First-principles data

[r2SCAN] Ca2AlRuO6 [#12]: EFG tensor eigenvalue V_zz for Ca = -2.23 ×10²¹ V/m², (V_xx − V_yy)/V_zz at the Ca site = 0.43, magnitude of the Ca quadrupole coupling constant = 2.20 MHz, highest zero-field quadrupole resonance frequency of the Ca nuclei = 0.461 MHz, EFG tensor eigenvalue V_zz for Al = 0.138 ×10²¹ V/m², (V_xx − V_yy)/V_zz at the Al site = 0.27
[r2SCAN+U] Na2RaU2O7 [#139]: EFG tensor eigenvalue V_zz for Na = 1.48 ×10²¹ V/m², (V_xx − V_yy)/V_zz at the Na site = 0.00, magnitude of the Na quadrupole coupling constant = 3.73 MHz, highest zero-field quadrupole resonance frequency of the Na nuclei = 1.86 MHz, EFG tensor eigenvalue V_zz for Ra = -7.59 ×10²¹ V/m², (V_xx − V_yy)/V_zz at the Ra site = 0.00
[r2SCAN] WMo2Mn5B2 [#127]: EFG tensor eigenvalue V_zz for B = -0.59 ×10²¹ V/m², (V_xx − V_yy)/V_zz at the B site = 0.25, magnitude of the B quadrupole coupling constant = 0.584 MHz, highest zero-field quadrupole resonance frequency of the B nuclei = 0.295 MHz
[r2SCAN] Ti6FeRu5 [Immm]: EFG tensor eigenvalue V_zz for Fe = -0.30 ×10²¹ V/m², (V_xx − V_yy)/V_zz at the Fe site = 0.71
[r2SCAN] Sc4AuC2P [#187]: EFG tensor eigenvalue V_zz for C = 0.57 ×10²¹ V/m², (V_xx − V_yy)/V_zz at the C site = 0.00, EFG tensor eigenvalue V_zz for P = -2.22 ×10²¹ V/m², (V_xx − V_yy)/V_zz at the P site = 0.00
[r2SCAN] LiSrMgAu2 [#119]: EFG tensor eigenvalue V_zz for Li = 0.01 ×10²¹ V/m², EFG tensor eigenvalue V_zz for Sr = 3.19 ×10²¹ V/m², (V_xx − V_yy)/V_zz at the Sr site = 0.00, magnitude of the Sr quadrupole coupling constant = 23.5 MHz, highest zero-field quadrupole resonance frequency of the Sr nuclei = 3.92 MHz, EFG tensor eigenvalue V_zz for Mg = -0.19 ×10²¹ V/m²
[r2SCAN] BaAg2Al2 [#129]: EFG tensor eigenvalue V_zz for Ba = 0.62 ×10²¹ V/m², (V_xx − V_yy)/V_zz at the Ba site = 0.00, magnitude of the Ba quadrupole coupling constant = 3.55 MHz, highest zero-field quadrupole resonance frequency of the Ba nuclei = 1.78 MHz
[r2SCAN+rVV10] C6H6N2O8U [#7]: EFG tensor eigenvalue V_zz for U = 109 ×10²¹ V/m², (V_xx − V_yy)/V_zz at the U site = 0.30
[r2SCAN] YCoCuSi2 [#119]: EFG tensor eigenvalue V_zz for Y = 0.36 ×10²¹ V/m², (V_xx − V_yy)/V_zz at the Y site = 0.00, EFG tensor eigenvalue V_zz for Co = -3.84 ×10²¹ V/m², (V_xx − V_yy)/V_zz at the Co site = 0.00, magnitude of the Co quadrupole coupling constant = 39.0 MHz, highest zero-field quadrupole resonance frequency of the Co nuclei = 8.36 MHz
[r2SCAN+rVV10] C16H13Cl2FN2OS [#2]: EFG tensor eigenvalue V_zz for O = -15.4 ×10²¹ V/m², (V_xx − V_yy)/V_zz at the O site = 0.15, magnitude of the O quadrupole coupling constant = 9.52 MHz, highest zero-field quadrupole resonance frequency of the O nuclei = 2.84 MHz, EFG tensor eigenvalue V_zz for S = 16.2 ×10²¹ V/m², (V_xx − V_yy)/V_zz at the S site = 0.55
[r2SCAN+rVV10] Cs4La3PaSe8 [#166]: EFG tensor eigenvalue V_zz for La = 4.90 ×10²¹ V/m², (V_xx − V_yy)/V_zz at the La site = 0.10, magnitude of the La quadrupole coupling constant = 24.4 MHz, highest zero-field quadrupole resonance frequency of the La nuclei = 5.23 MHz
[r2SCAN+rVV10] CsYSe4 [#125]: EFG tensor eigenvalue V_zz for Se = 54.7 ×10²¹ V/m², (V_xx − V_yy)/V_zz at the Se site = 0.10
[r2SCAN] Ca2YBiO6 [#148]: EFG tensor eigenvalue V_zz for Ca = 4.34 ×10²¹ V/m², (V_xx − V_yy)/V_zz at the Ca site = 0.00, magnitude of the Ca quadrupole coupling constant = 4.29 MHz, highest zero-field quadrupole resonance frequency of the Ca nuclei = 0.918 MHz, EFG tensor eigenvalue V_zz for Y = 5.72 ×10²¹ V/m², (V_xx − V_yy)/V_zz at the Y site = 0.00
[r2SCAN+rVV10] C15H15ClO6 [#4]: EFG tensor eigenvalue V_zz for Cl = 34.5 ×10²¹ V/m², (V_xx − V_yy)/V_zz at the Cl site = 0.12, magnitude of the Cl quadrupole coupling constant = 68.1 MHz, highest zero-field quadrupole resonance frequency of the Cl nuclei = 34.1 MHz
[r2SCAN] ordered Hf0.5Zr0.5Ni3 [#194]: EFG tensor eigenvalue V_zz for Hf = -4.55 ×10²¹ V/m², (V_xx − V_yy)/V_zz at the Hf site = 0.00, magnitude of the Hf quadrupole coupling constant = 371 MHz, highest zero-field quadrupole resonance frequency of the Hf nuclei = 79.4 MHz, EFG tensor eigenvalue V_zz for Zr = 0.04 ×10²¹ V/m²
[r2SCAN] Hf3Mn2Rh [#123]: EFG tensor eigenvalue V_zz for Mn = 2.07 ×10²¹ V/m², (V_xx − V_yy)/V_zz at the Mn site = 0.00, magnitude of the Mn quadrupole coupling constant = 16.5 MHz, highest zero-field quadrupole resonance frequency of the Mn nuclei = 4.96 MHz, EFG tensor eigenvalue V_zz for Rh = -5.38 ×10²¹ V/m², (V_xx − V_yy)/V_zz at the Rh site = 0.00
[r2SCAN+U] K2Ba2NpO6 [C2/m]: EFG tensor eigenvalue V_zz for K = -3.89 ×10²¹ V/m², (V_xx − V_yy)/V_zz at the K site = 0.14, magnitude of the K quadrupole coupling constant = 5.67 MHz, highest zero-field quadrupole resonance frequency of the K nuclei = 2.85 MHz, EFG tensor eigenvalue V_zz for Ba = 17.0 ×10²¹ V/m², (V_xx − V_yy)/V_zz at the Ba site = 0.47
[r2SCAN] Ba2IrCuGa6 [#166]: EFG tensor eigenvalue V_zz for Ba = -10.8 ×10²¹ V/m², (V_xx − V_yy)/V_zz at the Ba site = 0.00, magnitude of the Ba quadrupole coupling constant = 61.7 MHz, highest zero-field quadrupole resonance frequency of the Ba nuclei = 30.9 MHz, EFG tensor eigenvalue V_zz for Cu = 1.87 ×10²¹ V/m², (V_xx − V_yy)/V_zz at the Cu site = 0.00
[r2SCAN+U] Cs2PuI4Br2 [#12]: EFG tensor eigenvalue V_zz for Cs = -1.35 ×10²¹ V/m², (V_xx − V_yy)/V_zz at the Cs site = 0.28, magnitude of the Cs quadrupole coupling constant = 0.112 MHz, highest zero-field quadrupole resonance frequency of the Cs nuclei = 0.024 MHz, EFG tensor eigenvalue V_zz for I = 19.9 ×10²¹ V/m², (V_xx − V_yy)/V_zz at the I site = 0.24
[r2SCAN] LaCoGe3 [#107]: EFG tensor eigenvalue V_zz for La = 0.84 ×10²¹ V/m², (V_xx − V_yy)/V_zz at the La site = 0.00, magnitude of the La quadrupole coupling constant = 4.19 MHz, highest zero-field quadrupole resonance frequency of the La nuclei = 0.898 MHz, EFG tensor eigenvalue V_zz for Co = -2.98 ×10²¹ V/m², (V_xx − V_yy)/V_zz at the Co site = 0.00
[r2SCAN] Y2MgRu2 [#71]: EFG tensor eigenvalue V_zz for Ru = 2.52 ×10²¹ V/m², (V_xx − V_yy)/V_zz at the Ru site = 0.52, magnitude of the Ru quadrupole coupling constant = 28.0 MHz, highest zero-field quadrupole resonance frequency of the Ru nuclei = 8.02 MHz
[r2SCAN] Zr6PdSn2 [P-62m]: EFG tensor eigenvalue V_zz for Pd = 18.9 ×10²¹ V/m², (V_xx − V_yy)/V_zz at the Pd site = 0.00, magnitude of the Pd quadrupole coupling constant = 302 MHz, highest zero-field quadrupole resonance frequency of the Pd nuclei = 90.5 MHz, EFG tensor eigenvalue V_zz for Sn = 13.7 ×10²¹ V/m², (V_xx − V_yy)/V_zz at the Sn site = 0.00
[r2SCAN] In2TiTa2S6 [#12]: EFG tensor eigenvalue V_zz for In = -21.7 ×10²¹ V/m², (V_xx − V_yy)/V_zz at the In site = 0.43, magnitude of the In quadrupole coupling constant = 406 MHz, highest zero-field quadrupole resonance frequency of the In nuclei = 66.6 MHz, EFG tensor eigenvalue V_zz for Ti = -2.22 ×10²¹ V/m², (V_xx − V_yy)/V_zz at the Ti site = 0.89
[r2SCAN] Ca6CrN5 [P63/mcm]: EFG tensor eigenvalue V_zz for Ca = 3.96 ×10²¹ V/m², (V_xx − V_yy)/V_zz at the Ca site = 0.13, magnitude of the Ca quadrupole coupling constant = 3.91 MHz, highest zero-field quadrupole resonance frequency of the Ca nuclei = 0.836 MHz, EFG tensor eigenvalue V_zz for Cr = -7.61 ×10²¹ V/m², (V_xx − V_yy)/V_zz at the Cr site = 0.97
[r2SCAN] Sr2Pt6SiB [#166]: EFG tensor eigenvalue V_zz for Sr = 0.81 ×10²¹ V/m², (V_xx − V_yy)/V_zz at the Sr site = 0.00, magnitude of the Sr quadrupole coupling constant = 6.00 MHz, highest zero-field quadrupole resonance frequency of the Sr nuclei = 1.00 MHz, EFG tensor eigenvalue V_zz for Si = -4.99 ×10²¹ V/m², (V_xx − V_yy)/V_zz at the Si site = 0.00
[r2SCAN] SrNiZn2Ga [Imm2]: EFG tensor eigenvalue V_zz for Sr = -1.72 ×10²¹ V/m², (V_xx − V_yy)/V_zz at the Sr site = 0.72, magnitude of the Sr quadrupole coupling constant = 12.7 MHz, highest zero-field quadrupole resonance frequency of the Sr nuclei = 2.03 MHz, EFG tensor eigenvalue V_zz for Ni = 1.05 ×10²¹ V/m², (V_xx − V_yy)/V_zz at the Ni site = 0.89
[r2SCAN+U] CaTiTa(PO4)3 [#161]: EFG tensor eigenvalue V_zz for P = -1.83 ×10²¹ V/m², (V_xx − V_yy)/V_zz at the P site = 0.64
[r2SCAN] AlMoSbO6 [#163]: EFG tensor eigenvalue V_zz for Al = 0.37 ×10²¹ V/m², (V_xx − V_yy)/V_zz at the Al site = 0.18, magnitude of the Al quadrupole coupling constant = 1.30 MHz, highest zero-field quadrupole resonance frequency of the Al nuclei = 0.388 MHz, EFG tensor eigenvalue V_zz for Mo = 14.9 ×10²¹ V/m², (V_xx − V_yy)/V_zz at the Mo site = 0.02
[r2SCAN] ScCu3Ge2 [C2/m]: EFG tensor eigenvalue V_zz for Sc = 1.13 ×10²¹ V/m², (V_xx − V_yy)/V_zz at the Sc site = 0.13, magnitude of the Sc quadrupole coupling constant = 6.03 MHz, highest zero-field quadrupole resonance frequency of the Sc nuclei = 1.29 MHz
[r2SCAN+U+rVV10] TlCuSbBr6 [#5]: EFG tensor eigenvalue V_zz for Sb = 5.84 ×10²¹ V/m², (V_xx − V_yy)/V_zz at the Sb site = 0.04, magnitude of the Sb quadrupole coupling constant = 76.6 MHz, highest zero-field quadrupole resonance frequency of the Sb nuclei = 23.0 MHz
[r2SCAN] Rb2CdO2 [#60]: EFG tensor eigenvalue V_zz for O = -5.23 ×10²¹ V/m², (V_xx − V_yy)/V_zz at the O site = 0.77, magnitude of the O quadrupole coupling constant = 3.24 MHz, highest zero-field quadrupole resonance frequency of the O nuclei = 0.890 MHz
[r2SCAN] CaZn2Ge2 [#139]: EFG tensor eigenvalue V_zz for Ca = 0.78 ×10²¹ V/m², (V_xx − V_yy)/V_zz at the Ca site = 0.00, magnitude of the Ca quadrupole coupling constant = 0.767 MHz, highest zero-field quadrupole resonance frequency of the Ca nuclei = 0.164 MHz, EFG tensor eigenvalue V_zz for Zn = -2.20 ×10²¹ V/m², (V_xx − V_yy)/V_zz at the Zn site = 0.00